Computed values

| Compound | Space group | Case | Functional | Remark | N(E) within ~0.2 eV of E$_{F}$ [states/eV per atom] |
|---|---|---|---|---|---|
| HfTaPtSe6 | P3m1 | - | r²SCAN | - | 0.274 |
| Ti$_{2}$Hf$_{2}$C$_{3}$ | I4/mmm | - | r²SCAN | - | 0.444 |
| V$_{2}$TiCN$_{2}$ | P3m1 | in the unit cell of TiW$_{2}$CN$_{2}$ | r²SCAN | doubtful: the cells may be in different spin or electronic states, so their differences needn't come from the stated change | 0.380 |
| YZr2N3 | P-3m1 | - | HSE | - | 0.225 |
| TiZr$_{3}$O | Pm$\bar{3}$m | - | AM05+SOC | - | 0.844 |
| WTi$_{5}$ | P$\bar{1}$ | - | GGA-PBEsol | - | 1.336 |
| TiMgNa$_{2}$Te$_{4}$ | P2/m | - | r²SCAN | - | 0.161 |
| MgHg2O3 | P-3m1 | - | r²SCAN | - | 0.200 |